Relaxed structures from a DFT study of Sc on Si's site at the C core of the Frank partial of vacancy type in SiC (P63mc)

They can include metastable forms and reference structures, such as a clean host or a free molecule. Learned potentials proposed many of the starting structures, and made any amorphous part.

The defect in the dipole's cell (C360ScSi359, charge +1), relaxed in r2SCAN:
720
Lattice="15.9459 -19.0004 0.0069 16.0182 19.0004 0.1043 0 0 12.3107" pbc="T T T"
Si 17.699 -13.539 0.028
C 17.715 -11.624 0.041
C 15.94 -9.072 0.035
C 14.208 -6.495 0.034
C 10.726 -3.742 0.034
Si 21.262 -10.863 0.064
C 21.254 -8.981 0.063
Si 19.475 -8.423 0.056
Si 24.802 -8.032 0.07
C 19.486 -6.539 0.069
Si 15.991 -5.93 0.056
Si 21.241 -5.857 0.075
C 16.042 -4.061 0.083
C 21.259 -3.993 0.09
Si 17.804 -3.435 0.096
Si 12.557 -3.347 0.068
C 17.879 -1.562 0.131
C 12.658 -1.514 0.134
Si 16.14 -0.933 0.13
Si 21.361 -0.91 0.143
Si 14.38 1.549 0.15
Si 5.362 3.014 0.059
C 8.991 3.007 0.113
C 14.287 3.409 0.128
C 19.487 3.423 0.141
Si 10.713 3.76 0.121
Si 21.243 3.99 0.14
Si 16.026 4.057 0.128
C 5.36 4.934 0.056
C 10.697 5.625 0.103
Si 7.115 5.78 0.08
C 21.271 5.85 0.104
C 16.007 5.931 0.11
Si 12.458 6.384 0.105
Si 17.767 6.573 0.107
C 7.125 7.677 0.074
C 12.471 8.262 0.091
C 17.768 8.466 0.089
Si 10.663 8.691 0.084
Si 15.992 9.08 0.088
C 10.666 10.57 0.069
Si 10.948 -0.837 0.157
C 10.984 0.933 0.163
C 16.119 0.931 0.156
Si 19.537 1.553 0.202
Sc 8.833 0.889 0.328
C 21.272 0.918 0.291
Si 7.981 -5.26 1.444
C 8.007 -3.354 1.368
Si 6.063 0.433 1.401
C 25.256 0.463 1.355
C 16.76 -16.744 1.529
C 13.227 -14.039 1.524
Si 15.022 -13.484 1.544
C 9.728 -11.108 1.521
Si 13.285 -10.828 1.545
C 7.946 -8.402 1.496
Si 11.522 -8.166 1.532
C 11.536 -6.287 1.537
C 6.17 -5.684 1.487
C 2.622 -2.898 1.477
Si 4.445 -2.299 1.474
Si 24.23 -1.101 1.542
C 4.34 -0.344 1.531
Si 0.743 0.333 1.502
Si 27.177 0.531 1.499
Si 2.632 2.903 1.549
C 18.604 -14.179 1.57
Si 20.385 -13.472 1.599
C 15.041 -11.568 1.56
C 20.395 -11.558 1.602
Si 18.601 -10.978 1.585
C 18.599 -9.084 1.59
C 13.272 -8.939 1.553
C 23.927 -8.735 1.61
Si 16.832 -8.451 1.58
Si 22.121 -8.293 1.605
C 16.852 -6.565 1.593
C 22.122 -6.428 1.612
Si 18.617 -5.931 1.608
Si 13.353 -5.842 1.57
Si 23.87 -5.704 1.605
C 18.655 -4.06 1.629
C 13.412 -3.991 1.6
C 23.848 -3.885 1.601
Si 15.194 -3.42 1.621
Si 20.403 -3.399 1.636
Si 9.826 -3.051 1.569
Si 25.5 -2.972 1.599
C 29.108 -2.933 1.583
C 30.868 -0.304 1.584
C 6.304 2.406 1.601
C 27.357 2.519 1.582
Si 29.175 3.028 1.606
Si 8.05 3.378 1.635
Si 23.871 3.798 1.581
C 8.016 5.268 1.643
C 23.928 5.643 1.593
C 13.369 5.843 1.647
Si 25.748 5.996 1.611
Si 9.781 6.117 1.636
Si 15.124 6.538 1.646
Si 20.411 6.507 1.64
C 9.797 7.995 1.627
Si 7.983 8.39 1.616
C 15.124 8.425 1.631
C 20.416 8.39 1.622
Si 23.991 8.71 1.608
Si 13.332 8.946 1.627
Si 18.655 9.078 1.624
C 13.322 10.845 1.612
C 18.644 10.978 1.61
Si 11.514 11.304 1.607
Si 22.204 11.403 1.606
Si 16.86 11.634 1.61
C 11.499 13.218 1.596
C 16.844 13.558 1.596
Si 13.219 14.089 1.592
Si 18.639 14.173 1.595
Si 14.964 16.756 1.583
C 15.276 -1.554 1.657
C 20.495 -1.54 1.674
C 9.882 -1.201 1.749
Si 13.549 -0.914 1.664
Si 18.737 -0.934 1.673
C 13.545 0.927 1.687
C 18.693 0.93 1.728
Si 11.789 1.506 1.679
Si 16.956 1.564 1.695
C 11.669 3.324 1.663
C 16.89 3.44 1.67
C 22.086 3.36 1.684
Si 13.403 3.99 1.662
Si 18.636 4.057 1.675
C 18.636 5.933 1.65
Si 22.163 1.516 1.869
C 8.663 -0.242 2.218
C 7.241 -0.628 2.491
Si 24.473 1.275 2.839
Si 7.152 -2.563 2.87
C 14.027 -16.69 3.041
Si 8.854 -7.874 3.032
C 8.849 -5.98 2.998
Si 5.31 -4.965 3.023
C 5.328 -3.02 2.999
C 1.668 -0.316 3.046
Si 15.853 -16.089 3.066
C 15.904 -14.166 3.084
Si 17.698 -13.539 3.107
Si 12.375 -13.301 3.063
C 17.714 -11.625 3.119
C 12.383 -11.39 3.079
Si 15.939 -10.965 3.104
Si 21.26 -10.861 3.146
Si 10.636 -10.582 3.063
C 15.94 -9.072 3.112
C 21.253 -8.98 3.142
C 10.606 -8.694 3.065
Si 14.184 -8.372 3.097
Si 19.474 -8.422 3.134
Si 24.802 -8.032 3.149
C 14.209 -6.495 3.108
C 19.486 -6.538 3.146
C 24.804 -6.163 3.144
Si 15.992 -5.93 3.131
Si 10.678 -5.603 3.069
Si 26.525 -5.264 3.142
C 10.733 -3.739 3.096
Si 12.569 -3.351 3.139
Si 22.995 -3.311 3.138
C 26.495 -3.335 3.136
Si 28.156 -2.332 3.117
C 23.158 -1.415 3.111
C 28.05 -0.27 3.065
Si 3.48 0.324 3.063
Si 29.94 0.358 3.115
C 3.558 2.262 3.087
Si 5.364 2.989 3.121
C 24.69 3.092 3.101
Si 26.535 3.322 3.128
C 5.358 4.922 3.137
C 26.596 5.242 3.148
Si 23.069 6.323 3.141
C 23.073 8.196 3.146
C 10.666 10.569 3.149
C 21.305 10.843 3.148
Si 14.177 11.555 3.148
Si 19.538 11.582 3.148
C 14.15 13.496 3.134
C 19.527 13.503 3.135
Si 15.93 14.188 3.134
C 15.9 16.119 3.124
Si 17.717 16.754 3.128
Si 21.241 -5.858 3.153
C 16.043 -4.06 3.155
C 21.259 -3.993 3.168
Si 17.805 -3.435 3.171
C 17.879 -1.562 3.204
C 12.704 -1.522 3.201
Si 11.001 -0.881 3.229
Si 16.14 -0.934 3.198
Si 21.361 -0.91 3.219
C 16.12 0.931 3.228
Si 14.382 1.549 3.219
C 8.982 2.878 3.198
C 14.288 3.409 3.204
C 19.487 3.423 3.218
Si 10.743 3.755 3.198
Si 21.243 3.99 3.217
Si 16.028 4.057 3.206
C 10.686 5.61 3.182
Si 7.105 5.782 3.169
C 21.271 5.85 3.182
C 16.007 5.931 3.188
Si 12.459 6.379 3.182
Si 17.768 6.573 3.186
C 7.122 7.679 3.159
C 12.469 8.257 3.169
C 17.768 8.466 3.168
Si 10.662 8.69 3.164
Si 21.32 8.951 3.157
Si 15.992 9.08 3.167
C 15.977 10.984 3.152
C 11.05 0.909 3.265
Si 19.536 1.553 3.278
C 21.272 0.918 3.368
Si 9.259 1.046 3.386
C 8.029 -3.371 4.434
Si 6.252 0.311 4.43
C 25.255 0.463 4.433
Si 7.992 -5.263 4.518
Si 4.458 -2.309 4.545
C 16.763 -16.744 4.606
C 18.603 -14.183 4.648
C 13.226 -14.039 4.602
Si 15.022 -13.484 4.622
C 15.041 -11.569 4.638
C 9.728 -11.108 4.598
Si 13.285 -10.828 4.622
C 13.273 -8.939 4.629
C 7.947 -8.402 4.572
Si 11.523 -8.166 4.607
C 11.539 -6.288 4.609
Si 13.356 -5.845 4.645
C 6.176 -5.681 4.563
Si 9.853 -3.064 4.631
C 2.63 -2.894 4.559
Si 24.229 -1.101 4.62
C 4.46 -0.344 4.564
Si 0.754 0.332 4.579
Si 27.177 0.532 4.578
C 6.322 2.322 4.631
Si 2.635 2.901 4.62
Si 20.386 -13.483 4.674
C 20.395 -11.565 4.681
Si 18.601 -10.981 4.664
C 18.6 -9.086 4.668
C 23.928 -8.737 4.689
Si 16.833 -8.452 4.657
Si 22.122 -8.294 4.684
C 16.853 -6.565 4.67
C 22.122 -6.428 4.69
Si 18.617 -5.931 4.686
Si 23.87 -5.703 4.683
C 18.655 -4.06 4.706
C 13.42 -3.996 4.673
C 23.847 -3.884 4.679
Si 15.202 -3.423 4.697
Si 20.403 -3.399 4.713
Si 25.5 -2.972 4.677
C 29.11 -2.932 4.662
C 15.296 -1.558 4.734
Si 13.575 -0.924 4.737
Si 18.738 -0.934 4.749
C 30.874 -0.303 4.664
C 27.357 2.52 4.661
Si 29.176 3.028 4.685
Si 8.029 3.324 4.715
C 11.676 3.316 4.745
C 16.891 3.439 4.748
Si 23.87 3.797 4.658
Si 13.412 3.99 4.742
C 8.02 5.226 4.707
C 23.927 5.642 4.67
C 13.369 5.841 4.725
C 18.637 5.933 4.728
Si 25.748 5.996 4.688
Si 9.776 6.104 4.716
Si 15.125 6.538 4.724
Si 20.411 6.507 4.718
C 9.796 7.986 4.704
Si 7.983 8.389 4.694
C 15.124 8.425 4.709
C 20.416 8.39 4.7
Si 23.992 8.71 4.685
Si 13.331 8.944 4.705
Si 18.655 9.078 4.704
C 13.322 10.844 4.69
C 18.644 10.978 4.692
Si 11.514 11.303 4.685
Si 22.206 11.405 4.684
Si 16.861 11.635 4.689
C 11.5 13.218 4.675
C 16.846 13.56 4.676
Si 13.22 14.09 4.67
Si 18.643 14.175 4.673
Si 14.967 16.757 4.662
C 20.496 -1.54 4.75
C 10.03 -1.231 4.8
C 13.575 0.919 4.767
C 18.693 0.929 4.804
Si 11.844 1.503 4.786
Si 16.957 1.563 4.771
C 22.085 3.36 4.761
Si 18.637 4.056 4.753
Si 22.162 1.515 4.947
C 8.831 -0.214 4.964
C 7.503 -0.697 5.309
Si 7.236 -2.548 5.935
Si 24.472 1.275 5.917
C 14.03 -16.69 6.119
Si 15.857 -16.089 6.143
Si 12.375 -13.301 6.141
Si 10.637 -10.583 6.14
C 10.608 -8.697 6.141
Si 8.858 -7.878 6.108
C 8.858 -5.989 6.072
Si 10.686 -5.608 6.144
Si 5.332 -4.946 6.101
C 5.377 -2.976 6.074
C 1.706 -0.315 6.111
C 28.053 -0.269 6.143
Si 3.533 0.329 6.121
C 15.904 -14.167 6.162
Si 17.699 -13.543 6.184
C 17.714 -11.628 6.197
C 12.383 -11.39 6.157
Si 15.939 -10.966 6.182
Si 21.263 -10.869 6.221
C 15.941 -9.073 6.19
C 21.256 -8.985 6.219
Si 14.185 -8.373 6.174
Si 19.476 -8.425 6.212
Si 24.803 -8.031 6.226
C 14.21 -6.497 6.185
C 19.486 -6.54 6.224
C 24.805 -6.162 6.222
Si 15.993 -5.932 6.209
Si 21.241 -5.858 6.231
Si 26.525 -5.263 6.22
C 16.046 -4.062 6.234
C 21.257 -3.993 6.246
C 10.749 -3.748 6.169
Si 12.584 -3.36 6.214
Si 17.807 -3.436 6.249
Si 22.994 -3.311 6.216
C 26.496 -3.334 6.214
Si 28.157 -2.331 6.195
C 23.157 -1.415 6.189
Si 29.945 0.358 6.192
C 3.567 2.255 6.158
Si 5.368 2.942 6.177
C 24.69 3.092 6.178
Si 26.535 3.322 6.206
C 5.371 4.889 6.201
C 26.596 5.243 6.226
Si 7.112 5.759 6.237
Si 23.069 6.323 6.219
C 7.125 7.662 6.231
C 23.074 8.196 6.223
C 12.468 8.254 6.247
C 17.768 8.466 6.246
Si 10.661 8.686 6.241
Si 21.321 8.952 6.235
Si 15.992 9.08 6.245
C 10.666 10.567 6.225
C 21.308 10.844 6.225
C 15.978 10.985 6.231
Si 14.178 11.555 6.226
Si 19.545 11.589 6.226
C 14.152 13.498 6.212
C 19.543 13.517 6.213
Si 15.933 14.191 6.212
C 15.906 16.123 6.202
Si 17.727 16.755 6.205
C 17.886 -1.564 6.282
C 12.747 -1.533 6.281
Si 11.056 -0.899 6.306
Si 16.151 -0.937 6.278
Si 21.36 -0.91 6.298
C 11.063 0.897 6.335
C 16.129 0.928 6.308
Si 14.397 1.547 6.303
C 8.968 2.842 6.267
C 14.291 3.407 6.284
C 19.486 3.422 6.296
Si 10.736 3.744 6.278
Si 21.242 3.989 6.295
Si 16.031 4.057 6.284
C 10.682 5.6 6.259
C 21.271 5.849 6.26
C 16.007 5.93 6.266
Si 12.458 6.376 6.261
Si 17.768 6.572 6.264
C 21.271 0.918 6.445
Si 9.26 1.004 6.419
Si 19.535 1.552 6.356
C 8.058 -3.395 7.498
C 25.255 0.463 7.51
C 7.949 -8.404 7.649
C 6.184 -5.678 7.641
Si 8.005 -5.276 7.591
C 2.642 -2.887 7.636
Si 4.475 -2.294 7.625
C 16.772 -16.745 7.683
C 18.608 -14.188 7.723
C 13.227 -14.038 7.679
Si 15.022 -13.484 7.699
Si 20.393 -13.499 7.747
C 15.041 -11.569 7.715
C 9.729 -11.108 7.676
Si 18.604 -10.985 7.739
Si 13.286 -10.829 7.7
C 18.601 -9.089 7.746
C 13.275 -8.94 7.707
Si 16.833 -8.454 7.735
Si 11.525 -8.171 7.684
C 16.852 -6.566 7.75
C 11.544 -6.295 7.685
Si 13.359 -5.85 7.724
Si 9.87 -3.067 7.7
C 29.112 -2.93 7.739
Si 24.228 -1.101 7.698
C 4.435 -0.328 7.677
C 30.886 -0.302 7.737
Si 0.774 0.333 7.653
Si 27.177 0.532 7.654
C 6.307 2.337 7.736
C 27.357 2.52 7.738
Si 2.645 2.896 7.701
Si 23.87 3.798 7.736
C 23.927 5.643 7.748
Si 13.221 14.091 7.747
Si 14.971 16.758 7.738
C 20.398 -11.576 7.753
C 23.928 -8.738 7.763
Si 22.122 -8.294 7.76
C 22.122 -6.429 7.768
Si 18.616 -5.931 7.764
Si 23.87 -5.704 7.76
C 18.653 -4.06 7.786
C 13.426 -4.001 7.753
C 23.847 -3.885 7.756
Si 15.206 -3.425 7.776
Si 20.402 -3.4 7.792
Si 25.5 -2.972 7.754
C 15.31 -1.561 7.815
C 20.495 -1.54 7.83
C 10.042 -1.229 7.845
Si 13.595 -0.927 7.819
Si 18.737 -0.935 7.831
Si 6.16 0.402 7.786
C 13.579 0.917 7.845
Si 29.176 3.028 7.761
Si 8.034 3.313 7.801
C 11.673 3.31 7.822
C 16.891 3.438 7.827
C 22.085 3.36 7.839
Si 13.41 3.988 7.82
Si 18.637 4.056 7.831
C 8.021 5.216 7.781
C 13.368 5.839 7.802
C 18.637 5.932 7.806
Si 25.748 5.996 7.766
Si 9.776 6.101 7.794
Si 15.124 6.537 7.802
Si 20.411 6.507 7.796
C 9.796 7.983 7.78
Si 7.983 8.387 7.766
C 15.123 8.424 7.786
C 20.416 8.39 7.777
Si 23.992 8.709 7.763
Si 13.33 8.943 7.783
Si 18.656 9.08 7.781
C 13.322 10.844 7.767
C 18.647 10.983 7.768
Si 11.514 11.303 7.762
Si 22.208 11.407 7.761
Si 16.863 11.638 7.766
C 11.5 13.218 7.752
C 16.851 13.563 7.753
Si 18.65 14.182 7.751
C 18.694 0.929 7.884
Si 11.844 1.496 7.868
Si 16.958 1.562 7.854
C 8.846 -0.172 7.953
Si 22.162 1.515 8.025
C 7.472 -0.715 8.218
Si 7.24 -2.54 8.948
Si 24.472 1.275 8.994
C 5.385 -2.97 9.149
C 14.031 -16.689 9.194
Si 15.858 -16.089 9.219
C 15.906 -14.167 9.238
Si 12.376 -13.301 9.218
C 12.383 -11.391 9.235
Si 10.638 -10.584 9.218
C 10.61 -8.697 9.22
Si 8.858 -7.882 9.187
C 8.86 -5.995 9.15
Si 10.689 -5.618 9.218
Si 5.336 -4.942 9.177
C 10.757 -3.761 9.238
C 1.7 -0.313 9.2
C 28.053 -0.269 9.217
Si 3.524 0.335 9.237
Si 17.701 -13.542 9.26
C 17.715 -11.628 9.273
Si 15.94 -10.966 9.259
Si 21.262 -10.866 9.294
C 15.94 -9.073 9.268
C 21.254 -8.983 9.295
Si 14.184 -8.373 9.254
Si 19.475 -8.424 9.289
Si 24.802 -8.032 9.302
C 14.208 -6.496 9.268
C 19.486 -6.539 9.302
C 24.804 -6.163 9.298
Si 15.991 -5.931 9.29
Si 21.241 -5.858 9.308
Si 26.525 -5.263 9.296
C 16.042 -4.061 9.318
C 21.258 -3.994 9.324
Si 12.588 -3.364 9.292
Si 17.804 -3.435 9.33
Si 22.995 -3.311 9.293
C 26.495 -3.334 9.291
Si 28.157 -2.331 9.271
C 23.157 -1.416 9.267
Si 29.945 0.359 9.265
C 3.571 2.26 9.25
C 8.967 2.841 9.349
Si 5.376 2.957 9.297
C 24.69 3.092 9.256
Si 26.535 3.322 9.283
C 5.369 4.898 9.286
C 26.596 5.243 9.304
C 10.681 5.602 9.336
Si 7.109 5.773 9.308
C 21.271 5.85 9.337
C 16.007 5.931 9.343
Si 23.069 6.324 9.297
Si 12.457 6.376 9.339
Si 17.768 6.573 9.341
C 7.123 7.672 9.3
C 23.074 8.197 9.301
C 12.468 8.254 9.324
C 17.769 8.467 9.323
Si 10.661 8.688 9.317
Si 21.321 8.952 9.312
Si 15.992 9.081 9.322
C 10.666 10.568 9.301
C 21.308 10.844 9.302
C 15.978 10.986 9.307
Si 14.178 11.556 9.302
Si 19.546 11.592 9.303
C 14.153 13.498 9.288
C 19.546 13.52 9.29
Si 15.935 14.192 9.289
C 15.908 16.124 9.279
Si 17.731 16.758 9.284
C 17.881 -1.563 9.367
C 12.753 -1.538 9.354
Si 11.072 -0.901 9.355
Si 16.143 -0.936 9.366
Si 21.36 -0.91 9.376
C 11.062 0.89 9.412
C 16.125 0.929 9.39
Si 9.26 0.991 9.439
Si 14.389 1.547 9.388
Si 19.536 1.553 9.436
C 14.289 3.407 9.362
C 19.487 3.423 9.375
Si 10.736 3.743 9.359
Si 21.243 3.989 9.373
Si 16.028 4.057 9.362
C 21.272 0.918 9.524
C 8.053 -3.398 10.561
C 25.256 0.463 10.587
C 7.948 -8.402 10.729
C 6.179 -5.68 10.718
Si 7.998 -5.279 10.663
C 2.642 -2.887 10.714
Si 4.476 -2.287 10.706
C 8.8 -0.434 10.737
Si 0.749 0.333 10.728
Si 27.178 0.532 10.731
C 16.764 -16.743 10.76
C 18.606 -14.181 10.802
C 13.227 -14.039 10.756
Si 15.023 -13.484 10.776
Si 20.389 -13.48 10.824
C 15.041 -11.569 10.793
C 20.397 -11.563 10.829
C 9.729 -11.108 10.754
Si 18.603 -10.98 10.816
Si 13.285 -10.828 10.778
C 18.6 -9.086 10.823
C 13.273 -8.939 10.786
C 23.927 -8.737 10.841
Si 16.832 -8.452 10.813
Si 22.121 -8.294 10.837
Si 11.522 -8.167 10.766
C 16.852 -6.565 10.828
C 22.122 -6.428 10.845
C 11.536 -6.287 10.772
Si 18.616 -5.931 10.842
Si 13.353 -5.844 10.808
Si 23.87 -5.704 10.838
C 13.413 -3.994 10.843
C 23.848 -3.885 10.833
Si 9.875 -3.114 10.773
Si 25.5 -2.972 10.831
C 29.109 -2.931 10.815
Si 24.229 -1.101 10.775
C 4.436 -0.333 10.786
C 30.872 -0.302 10.812
C 27.358 2.52 10.815
Si 2.637 2.903 10.783
Si 29.177 3.028 10.838
Si 23.87 3.798 10.814
C 8.016 5.258 10.844
C 23.928 5.643 10.826
Si 25.748 5.997 10.844
Si 7.983 8.389 10.843
Si 23.992 8.71 10.842
C 13.322 10.845 10.843
C 18.647 10.983 10.844
Si 11.514 11.304 10.839
Si 22.206 11.405 10.839
Si 16.863 11.637 10.843
C 11.499 13.218 10.829
C 16.851 13.563 10.83
Si 13.22 14.09 10.824
Si 18.649 14.182 10.828
Si 14.966 16.757 10.814
C 18.654 -4.06 10.864
Si 15.195 -3.421 10.86
Si 20.403 -3.399 10.87
C 15.283 -1.556 10.904
C 20.495 -1.54 10.908
C 10.028 -1.278 10.87
Si 13.557 -0.917 10.911
Si 18.737 -0.934 10.91
C 13.558 0.924 10.924
Si 16.956 1.563 10.932
C 6.327 2.376 10.854
C 11.67 3.321 10.899
Si 8.058 3.361 10.895
C 16.89 3.439 10.904
C 22.086 3.36 10.917
Si 13.403 3.989 10.898
Si 18.637 4.057 10.908
C 13.369 5.842 10.88
C 18.637 5.933 10.883
Si 9.778 6.113 10.873
Si 15.123 6.538 10.879
Si 20.411 6.507 10.873
C 9.797 7.993 10.856
C 15.124 8.425 10.863
C 20.416 8.39 10.854
Si 13.331 8.946 10.86
Si 18.656 9.08 10.858
C 18.693 0.93 10.963
Si 11.806 1.503 10.964
Si 22.163 1.516 11.102
C 7.564 -0.764 11.271
Si 6.133 0.449 11.252
Si 7.247 -2.59 12.049
Si 24.473 1.275 12.072
C 8.846 -5.98 12.236
C 5.38 -2.973 12.229
C 14.028 -16.69 12.273
Si 15.854 -16.089 12.297
C 15.905 -14.166 12.316
Si 12.375 -13.301 12.296
C 12.383 -11.39 12.312
Si 15.94 -10.965 12.337
Si 10.636 -10.582 12.296
C 10.606 -8.693 12.299
Si 14.184 -8.372 12.331
Si 8.853 -7.875 12.268
Si 10.676 -5.607 12.311
Si 5.33 -4.948 12.256
Si 28.156 -2.332 12.349
C 23.158 -1.415 12.345
C 1.654 -0.316 12.27
C 28.051 -0.269 12.296
Si 3.454 0.321 12.303
Si 29.941 0.358 12.345
C 3.558 2.264 12.325
C 24.691 3.092 12.333
C 24.804 -6.163 12.376
Si 26.524 -5.264 12.374
Si 22.995 -3.311 12.371
C 26.495 -3.335 12.368
Si 26.535 3.322 12.361
C 26.596 5.243 12.381
Si 23.069 6.324 12.374
C 23.074 8.197 12.379
Si 21.32 8.951 12.39
C 21.307 10.843 12.379
C 15.977 10.985 12.383
Si 14.177 11.555 12.38
Si 19.544 11.589 12.381
C 14.15 13.496 12.365
C 19.541 13.517 12.368
Si 15.93 14.189 12.366
C 15.899 16.119 12.355
Si 17.716 16.753 12.358
